Relaxed structures from a DFT study of interstitial Au at the Frank partial of interstitial type in Si (Fd-3m)

They can include metastable forms and reference structures, such as a clean host or a free molecule. Learned potentials proposed many of the starting structures, and made any amorphous part.

The defect in the dipole's cell (AuSi624, net moment 1 μB), relaxed in r2SCAN:
625
Lattice="20.0514 -20.3168 -0.0005 20.2121 20.3168 -0.0013 0 0 15.3992" pbc="T T T"
Si 25.354 -12.405 0.018
Si 18.646 -9.758 0.017
Si 14.116 -9.154 0.004
Si 20.895 -9.016 0.037
Si 14.135 -6.762 0.043
Si 25.55 6.843 0.013
Si 18.802 9.02 0.038
Si 21.049 9.775 0.016
Si 14.34 12.389 0.017
Si 25.368 -10.065 0.054
Si 27.654 -9.545 0.097
Si 27.65 -7.168 0.109
Si 20.918 -6.666 0.076
Si 29.926 -6.627 0.101
Si 23.196 -5.986 0.095
Si 16.369 -5.895 0.066
Si 29.948 -4.254 0.12
Si 23.237 -3.61 0.133
Si 16.383 -3.516 0.116
Si 11.802 -2.803 0.119
Si 18.661 -2.739 0.125
Si 21.04 2.75 0.124
Si 27.903 2.821 0.129
Si 23.318 3.534 0.113
Si 16.456 3.602 0.137
Si 23.332 5.92 0.062
Si 16.5 5.977 0.098
Si 9.779 6.552 0.13
Si 18.778 6.669 0.076
Si 12.045 7.129 0.117
Si 12.043 9.507 0.097
Si 14.326 10.046 0.056
Si 25.523 -2.915 0.159
Si 18.711 -0.367 0.189
Si 20.986 0.375 0.186
Si 14.169 2.891 0.166
Si 9.758 4.158 0.176
Si 25.502 -0.491 0.267
Si 14.178 0.472 0.278
Si 11.916 -0.293 0.425
Si 27.754 0.253 0.433
Si 8.296 -1.332 1.472
Si 31.358 1.366 1.467
Si 6.008 -1.131 1.597
Si 33.649 1.153 1.603
Si 35.824 -1.945 1.744
Si 33.71 -1.112 1.676
Si 5.948 1.129 1.654
Si 3.837 1.956 1.74
Si 37.8 1.982 1.735
Si 22.079 18.354 1.733
Si 19.735 -19.145 1.752
Si 17.554 -15.993 1.838
Si 6.386 -4.756 1.841
Si 8.505 -3.625 1.841
Si 33.303 4.804 1.843
Si 22.127 16.013 1.836
Si 19.931 19.161 1.753
Si 24.114 -16.062 1.87
Si 19.749 -15.206 1.855
Si 26.44 -13.259 1.943
Si 13.085 -13.183 1.867
Si 19.747 -12.876 1.897
Si 15.268 -12.218 1.886
Si 21.982 -12.155 1.918
Si 15.274 -9.86 1.925
Si 10.812 -9.543 1.89
Si 17.502 -9.014 1.945
Si 10.859 -7.171 1.885
Si 33.332 -4.748 1.889
Si 35.623 -4.248 1.867
Si 31.179 3.687 1.859
Si 6.359 4.735 1.898
Si 26.7 6.133 1.934
Si 28.844 7.261 1.88
Si 22.199 9.039 1.944
Si 28.887 9.63 1.884
Si 24.424 9.906 1.921
Si 17.707 12.153 1.918
Si 24.432 12.261 1.886
Si 19.94 12.886 1.897
Si 13.254 13.243 1.94
Si 26.616 13.237 1.865
Si 19.934 15.218 1.854
Si 28.741 -10.456 2.028
Si 22 -9.823 1.959
Si 24.276 -9.208 1.982
Si 31.006 -7.526 2.029
Si 24.291 -6.851 2.015
Si 17.519 -6.652 1.987
Si 26.571 -6.253 2.039
Si 12.981 -6.015 1.97
Si 19.78 -5.885 2.004
Si 12.97 -3.583 2.034
Si 19.811 -3.521 2.045
Si 15.232 -2.731 2.049
Si 24.473 2.755 2.049
Si 19.887 3.531 2.045
Si 26.688 3.728 1.954
Si 19.92 5.895 2.004
Si 13.112 6.198 2.045
Si 22.181 6.676 1.983
Si 15.392 6.822 2.019
Si 8.694 7.484 2.04
Si 15.414 9.184 1.983
Si 17.688 9.817 1.959
Si 10.959 10.418 2.026
Si 26.602 -3.858 2.067
Si 28.907 -3.333 2.063
Si 22.098 -2.798 2.062
Si 22.122 -0.416 2.118
Si 17.574 0.423 2.122
Si 17.6 2.798 2.065
Si 10.793 3.153 2.135
Si 13.073 3.794 2.081
Si 15.308 -0.338 2.176
Si 24.387 0.345 2.161
Si 28.807 -0.963 2.317
Si 10.877 0.718 2.426
Si 30.822 -0.064 3.207
Si 8.824 -0.065 3.335
Si 5.029 -1.92 3.544
Si 34.64 1.959 3.537
Si 32.542 -1.623 3.615
Si 2.874 -1.155 3.648
Si 36.792 1.174 3.649
Si 7.149 1.597 3.573
Si 20.75 -18.342 3.681
Si 36.828 -1.141 3.666
Si 2.836 1.157 3.664
Si 18.916 18.357 3.682
Si 20.825 -16.001 3.776
Si 23.043 -15.267 3.798
Si 16.462 -15.222 3.769
Si 23.073 -12.955 3.841
Si 16.426 -12.9 3.81
Si 18.639 -12.102 3.827
Si 11.982 -10.155 3.818
Si 9.711 -6.524 3.803
Si 5.181 -4.208 3.757
Si 9.73 -4.137 3.789
Si 32.249 -3.912 3.816
Si 7.444 3.88 3.82
Si 34.503 4.25 3.76
Si 30.036 4.411 3.802
Si 30.056 6.747 3.807
Si 32.176 7.825 3.797
Si 27.743 10.271 3.817
Si 21.053 12.116 3.825
Si 27.789 12.633 3.795
Si 23.263 12.931 3.807
Si 16.616 12.956 3.84
Si 16.642 15.271 3.796
Si 23.224 15.251 3.766
Si 18.856 16.014 3.774
Si 25.354 -12.404 3.869
Si 25.368 -10.064 3.907
Si 18.641 -9.763 3.868
Si 14.137 -9.121 3.855
Si 20.888 -9.026 3.888
Si 14.146 -6.74 3.893
Si 20.907 -6.679 3.927
Si 23.182 -6.013 3.946
Si 16.378 -5.883 3.917
Si 27.872 3.429 3.941
Si 23.331 5.924 3.913
Si 16.5 5.978 3.948
Si 18.778 6.67 3.926
Si 25.557 6.818 3.888
Si 18.803 9.021 3.887
Si 25.581 9.206 3.851
Si 12.043 9.507 3.949
Si 21.05 9.775 3.866
Si 14.325 10.047 3.906
Si 14.339 12.39 3.868
Si 27.655 -9.543 3.951
Si 27.651 -7.166 3.965
Si 29.924 -6.609 3.975
Si 29.941 -4.227 4.012
Si 23.212 -3.648 3.983
Si 16.389 -3.507 3.967
Si 25.493 -2.973 4.007
Si 11.802 -2.804 3.97
Si 18.665 -2.734 3.976
Si 18.715 -0.363 4.039
Si 20.989 0.379 4.037
Si 21.039 2.751 3.973
Si 14.169 2.892 4.016
Si 23.313 3.541 3.96
Si 16.456 3.603 3.987
Si 9.758 4.158 4.026
Si 9.779 6.552 3.98
Si 12.045 7.129 3.967
Si 25.424 -0.569 4.118
Si 14.178 0.473 4.129
Au 29.211 1.521 4.231
Si 27.729 -0.363 4.301
Si 11.916 -0.292 4.276
Si 8.295 -1.332 5.322
Si 6.007 -1.131 5.447
Si 33.673 1.148 5.432
Si 31.398 1.428 5.433
Si 33.723 -1.114 5.539
Si 5.948 1.129 5.503
Si 19.736 -19.145 5.601
Si 35.835 -1.946 5.595
Si 3.837 1.956 5.589
Si 37.801 1.983 5.584
Si 22.079 18.354 5.582
Si 19.931 19.161 5.601
Si 24.114 -16.063 5.72
Si 17.554 -15.992 5.688
Si 19.75 -15.205 5.705
Si 13.098 -13.154 5.724
Si 19.748 -12.874 5.748
Si 15.278 -12.203 5.743
Si 10.813 -9.542 5.745
Si 10.86 -7.17 5.741
Si 6.386 -4.756 5.691
Si 33.332 -4.751 5.749
Si 35.623 -4.249 5.719
Si 8.505 -3.625 5.691
Si 31.214 3.754 5.72
Si 6.359 4.735 5.748
Si 33.333 4.843 5.702
Si 28.839 7.267 5.747
Si 28.888 9.634 5.749
Si 24.432 12.262 5.737
Si 19.94 12.886 5.746
Si 26.617 13.237 5.717
Si 19.934 15.218 5.704
Si 22.127 16.014 5.685
Si 26.44 -13.259 5.794
Si 21.983 -12.152 5.77
Si 15.28 -9.849 5.778
Si 22.004 -9.819 5.811
Si 24.28 -9.202 5.835
Si 17.507 -9.007 5.798
Si 17.521 -6.647 5.839
Si 12.982 -6.013 5.822
Si 26.697 6.135 5.848
Si 22.181 6.676 5.836
Si 22.199 9.039 5.795
Si 15.414 9.184 5.834
Si 17.688 9.817 5.809
Si 24.424 9.907 5.776
Si 17.707 12.153 5.768
Si 13.255 13.241 5.796
Si 28.741 -10.457 5.88
Si 31.008 -7.528 5.889
Si 24.298 -6.843 5.87
Si 26.58 -6.239 5.896
Si 19.782 -5.882 5.857
Si 26.612 -3.838 5.933
Si 12.971 -3.582 5.886
Si 19.814 -3.518 5.897
Si 22.102 -2.795 5.913
Si 15.232 -2.73 5.899
Si 17.601 2.799 5.915
Si 24.469 2.758 5.886
Si 19.888 3.531 5.896
Si 26.681 3.73 5.933
Si 13.073 3.794 5.931
Si 19.921 5.895 5.854
Si 13.113 6.199 5.896
Si 15.392 6.822 5.87
Si 8.694 7.484 5.891
Si 10.96 10.416 5.879
Si 28.917 -3.3 6.019
Si 22.128 -0.412 5.968
Si 15.309 -0.338 6.026
Si 17.575 0.423 5.972
Si 24.393 0.351 6.024
Si 10.793 3.153 5.985
Si 10.877 0.718 6.276
Si 28.826 -0.926 6.364
Si 8.823 -0.064 7.184
Si 30.855 0.054 7.218
Si 5.028 -1.92 7.394
Si 7.148 1.597 7.423
Si 34.635 1.951 7.391
Si 20.749 -18.342 7.53
Si 32.535 -1.597 7.463
Si 2.873 -1.154 7.497
Si 36.834 -1.14 7.518
Si 2.836 1.157 7.513
Si 36.79 1.174 7.496
Si 18.921 18.357 7.531
Si 20.826 -16.001 7.626
Si 23.043 -15.266 7.648
Si 16.469 -15.22 7.622
Si 5.18 -4.208 7.607
Si 9.729 -4.135 7.641
Si 34.513 4.244 7.613
Si 32.123 7.746 7.65
Si 16.643 15.27 7.647
Si 23.224 15.251 7.616
Si 18.857 16.014 7.624
Si 23.075 -12.954 7.692
Si 16.432 -12.897 7.663
Si 25.355 -12.403 7.72
Si 18.644 -12.096 7.679
Si 11.957 -10.209 7.67
Si 18.649 -9.756 7.719
Si 14.118 -9.149 7.706
Si 20.897 -9.013 7.739
Si 7.576 -7.676 7.652
Si 14.136 -6.759 7.744
Si 9.711 -6.52 7.656
Si 32.251 -3.891 7.671
Si 7.444 3.88 7.67
Si 29.957 4.211 7.651
Si 29.986 6.594 7.656
Si 18.803 9.02 7.737
Si 25.577 9.227 7.717
Si 21.049 9.775 7.717
Si 27.742 10.282 7.675
Si 21.053 12.116 7.675
Si 14.341 12.389 7.722
Si 23.263 12.93 7.659
Si 16.617 12.956 7.69
Si 25.371 -10.063 7.758
Si 27.656 -9.541 7.802
Si 27.656 -7.163 7.819
Si 20.921 -6.663 7.778
Si 29.932 -6.623 7.844
Si 23.2 -5.981 7.797
Si 16.37 -5.893 7.767
Si 23.242 -3.605 7.835
Si 16.384 -3.514 7.817
Si 11.802 -2.803 7.821
Si 18.662 -2.738 7.826
Si 21.041 2.751 7.824
Si 27.906 2.836 7.787
Si 23.319 3.535 7.812
Si 16.456 3.602 7.837
Si 23.333 5.921 7.765
Si 16.5 5.977 7.798
Si 9.779 6.552 7.831
Si 18.778 6.669 7.777
Si 25.549 6.847 7.765
Si 12.045 7.129 7.818
Si 12.044 9.507 7.802
Si 14.326 10.046 7.758
Si 29.955 -4.248 7.904
Si 25.529 -2.904 7.861
Si 18.714 -0.366 7.888
Si 20.989 0.377 7.887
Si 14.17 2.891 7.865
Si 9.758 4.158 7.876
Si 25.518 -0.48 7.97
Si 14.178 0.473 7.978
Si 11.916 -0.292 8.126
Si 27.78 0.276 8.106
Si 8.294 -1.331 9.172
Si 31.379 1.35 9.189
Si 6.006 -1.13 9.296
Si 33.668 1.151 9.3
Si 35.845 -1.948 9.447
Si 33.739 -1.112 9.382
Si 5.946 1.13 9.353
Si 3.835 1.956 9.439
Si 37.799 1.984 9.432
Si 22.078 18.357 9.432
Si 19.734 -19.144 9.45
Si 17.559 -15.991 9.541
Si 6.384 -4.752 9.543
Si 8.503 -3.624 9.542
Si 31.181 3.655 9.54
Si 33.3 4.791 9.542
Si 22.126 16.017 9.533
Si 19.93 19.162 9.453
Si 24.114 -16.063 9.57
Si 19.754 -15.202 9.557
Si 26.441 -13.259 9.644
Si 13.077 -13.197 9.569
Si 19.753 -12.871 9.599
Si 15.261 -12.224 9.59
Si 21.988 -12.147 9.62
Si 15.271 -9.866 9.626
Si 10.81 -9.555 9.594
Si 17.501 -9.015 9.647
Si 10.859 -7.179 9.589
Si 33.335 -4.742 9.598
Si 35.627 -4.25 9.57
Si 6.359 4.735 9.598
Si 28.837 7.236 9.59
Si 22.197 9.037 9.646
Si 28.89 9.614 9.594
Si 24.418 9.916 9.635
Si 17.708 12.153 9.618
Si 24.428 12.269 9.593
Si 19.94 12.887 9.596
Si 13.256 13.248 9.646
Si 26.613 13.241 9.57
Si 19.934 15.218 9.553
Si 28.743 -10.456 9.73
Si 22.01 -9.812 9.66
Si 24.286 -9.19 9.684
Si 24.308 -6.827 9.718
Si 17.519 -6.654 9.687
Si 26.59 -6.215 9.743
Si 12.979 -6.02 9.672
Si 19.781 -5.883 9.705
Si 12.969 -3.586 9.735
Si 19.814 -3.52 9.746
Si 15.23 -2.733 9.749
Si 24.476 2.746 9.74
Si 19.889 3.53 9.746
Si 26.736 3.607 9.717
Si 19.92 5.894 9.705
Si 26.723 6.057 9.663
Si 13.113 6.195 9.744
Si 22.181 6.673 9.687
Si 15.392 6.821 9.719
Si 8.695 7.484 9.741
Si 15.415 9.183 9.684
Si 17.688 9.817 9.659
Si 10.963 10.413 9.735
Si 31.012 -7.533 9.75
Si 26.625 -3.807 9.776
Si 28.905 -3.172 9.826
Si 22.102 -2.792 9.762
Si 22.128 -0.415 9.818
Si 17.574 0.422 9.821
Si 17.601 2.798 9.765
Si 10.793 3.152 9.835
Si 13.074 3.792 9.78
Si 15.307 -0.339 9.875
Si 24.394 0.348 9.867
Si 28.815 -0.723 10.118
Si 10.877 0.718 10.126
Si 8.823 -0.063 11.034
Si 30.855 0.076 11.045
Si 5.027 -1.916 11.244
Si 34.644 1.944 11.248
Si 32.53 -1.587 11.295
Si 2.87 -1.153 11.349
Si 36.798 1.173 11.349
Si 7.147 1.597 11.273
Si 20.746 -18.341 11.381
Si 36.837 -1.141 11.371
Si 2.833 1.158 11.364
Si 18.923 18.356 11.385
Si 20.828 -16 11.477
Si 23.045 -15.265 11.498
Si 16.46 -15.223 11.469
Si 23.077 -12.952 11.541
Si 16.427 -12.901 11.51
Si 18.641 -12.098 11.527
Si 11.955 -10.22 11.518
Si 9.709 -6.528 11.503
Si 5.177 -4.203 11.457
Si 9.727 -4.139 11.489
Si 32.249 -3.878 11.516
Si 7.444 3.879 11.519
Si 29.961 4.176 11.489
Si 34.503 4.235 11.458
Si 29.986 6.57 11.501
Si 32.119 7.733 11.496
Si 27.741 10.265 11.518
Si 21.05 12.117 11.525
Si 27.785 12.629 11.497
Si 23.256 12.942 11.508
Si 16.619 12.955 11.541
Si 16.647 15.269 11.497
Si 23.22 15.26 11.466
Si 18.86 16.014 11.475
Si 25.357 -12.399 11.569
Si 25.373 -10.057 11.606
Si 18.647 -9.757 11.568
Si 27.659 -9.533 11.649
Si 14.116 -9.156 11.554
Si 20.896 -9.012 11.587
Si 14.135 -6.764 11.592
Si 20.922 -6.662 11.626
Si 23.202 -5.977 11.645
Si 16.369 -5.896 11.616
Si 23.335 5.913 11.613
Si 16.499 5.976 11.647
Si 18.777 6.669 11.626
Si 25.569 6.791 11.589
Si 18.801 9.02 11.587
Si 25.584 9.189 11.551
Si 12.048 9.496 11.649
Si 21.047 9.775 11.566
Si 14.327 10.047 11.607
Si 14.342 12.391 11.57
Si 27.656 -7.152 11.663
Si 29.922 -6.576 11.674
Si 29.938 -4.175 11.717
Si 23.244 -3.601 11.684
Si 16.384 -3.516 11.666
Si 25.531 -2.895 11.709
Si 11.8 -2.806 11.67
Si 18.662 -2.739 11.675
Si 18.713 -0.367 11.738
Si 20.988 0.376 11.735
Si 21.043 2.749 11.673
Si 27.896 2.827 11.662
Si 14.169 2.89 11.715
Si 23.323 3.53 11.662
Si 16.455 3.601 11.687
Si 9.757 4.157 11.725
Si 9.779 6.55 11.68
Si 12.047 7.121 11.667
Si 25.518 -0.471 11.82
Si 14.177 0.471 11.828
Si 11.915 -0.294 11.975
Si 27.776 0.298 11.967
Si 8.294 -1.331 13.02
Si 31.377 1.36 13.018
Si 6.007 -1.13 13.147
Si 33.721 -1.112 13.23
Si 5.947 1.13 13.204
Si 33.664 1.151 13.152
Si 19.734 -19.144 13.303
Si 35.832 -1.946 13.294
Si 3.835 1.956 13.288
Si 37.799 1.983 13.287
Si 22.079 18.357 13.286
Si 19.93 19.162 13.305
Si 24.115 -16.063 13.419
Si 17.554 -15.992 13.387
Si 19.75 -15.203 13.405
Si 13.077 -13.197 13.417
Si 19.751 -12.872 13.447
Si 15.261 -12.224 13.438
Si 10.81 -9.56 13.441
Si 10.858 -7.182 13.437
Si 6.383 -4.752 13.389
Si 33.334 -4.74 13.442
Si 35.626 -4.249 13.417
Si 8.503 -3.623 13.39
Si 31.183 3.659 13.391
Si 6.36 4.734 13.447
Si 33.301 4.792 13.392
Si 28.84 7.224 13.437
Si 28.889 9.605 13.44
Si 24.428 12.268 13.429
Si 19.94 12.887 13.447
Si 26.612 13.242 13.413
Si 19.935 15.218 13.404
Si 22.126 16.017 13.388
Si 26.441 -13.259 13.492
Si 21.986 -12.148 13.468
Si 15.271 -9.867 13.475
Si 22.008 -9.814 13.508
Si 24.285 -9.192 13.532
Si 17.5 -9.016 13.495
Si 17.518 -6.655 13.536
Si 12.979 -6.022 13.52
Si 26.723 6.054 13.52
Si 22.181 6.672 13.532
Si 22.197 9.037 13.492
Si 15.415 9.183 13.533
Si 17.688 9.817 13.51
Si 24.418 9.914 13.461
Si 17.708 12.152 13.469
Si 13.255 13.249 13.491
Si 28.742 -10.457 13.576
Si 31.01 -7.534 13.569
Si 24.306 -6.829 13.566
Si 26.588 -6.218 13.59
Si 19.78 -5.884 13.554
Si 26.623 -3.81 13.622
Si 12.969 -3.588 13.584
Si 19.812 -3.521 13.595
Si 22.1 -2.794 13.611
Si 15.23 -2.734 13.598
Si 24.473 2.744 13.597
Si 17.601 2.797 13.614
Si 19.889 3.529 13.594
Si 26.734 3.604 13.585
Si 13.073 3.792 13.631
Si 19.92 5.894 13.553
Si 13.113 6.195 13.596
Si 15.392 6.82 13.569
Si 8.694 7.484 13.589
Si 10.961 10.413 13.569
Si 28.903 -3.171 13.674
Si 22.123 -0.416 13.667
Si 15.307 -0.34 13.725
Si 24.387 0.345 13.717
Si 17.573 0.421 13.67
Si 10.793 3.152 13.684
Si 28.805 -0.723 13.971
Si 10.877 0.718 13.975
Si 8.823 -0.064 14.884
Si 30.847 0.092 14.876
Si 5.029 -1.919 15.094
Si 32.508 -1.587 15.145
Si 7.148 1.598 15.123
Si 34.634 1.947 15.102
Si 20.749 -18.342 15.231
Si 2.874 -1.154 15.2
Si 36.828 -1.141 15.219
Si 2.836 1.158 15.214
Si 36.789 1.173 15.201
Si 18.916 18.357 15.234
Si 20.825 -16.001 15.325
Si 23.043 -15.267 15.346
Si 16.461 -15.223 15.318
Si 7.575 -7.678 15.342
Si 9.71 -6.521 15.349
Si 5.18 -4.207 15.307
Si 9.728 -4.135 15.336
Si 29.966 4.18 15.342
Si 34.503 4.24 15.309
Si 32.123 7.737 15.345
Si 16.643 15.27 15.346
Si 23.224 15.25 15.316
Si 18.857 16.014 15.324
Si 23.074 -12.956 15.39
Si 16.429 -12.9 15.357
Si 18.642 -12.099 15.375
Si 11.956 -10.215 15.368
Si 32.248 -3.886 15.362
Si 7.444 3.88 15.369
Si 29.991 6.576 15.354
Si 25.575 9.224 15.385
Si 27.742 10.278 15.358
Si 21.053 12.116 15.375
Si 23.263 12.93 15.356
Si 16.616 12.956 15.39
